Be1 Li2 O4 Si1 (Pc) (ion: Li, by: vacancy, directions: 1) was studied in a learned potential (on structures that it relaxed and DFT didn't), where its E_m(V_Li) along the lowest-barrier path (MLIP) equals 0.48 eV.